GdSBr [P4/nmm] / DFT-LDA / net magnetization: 2.33 μ_B/atom